First-principles data

crystal	space group	system	method	density-of-states mass of the holes in HSE06 [mₑ]
Ge5Te6	P-31c, trigonal	carriers: holes	HSE06 with spin-orbit coupling where it matters, at 300 K	0.93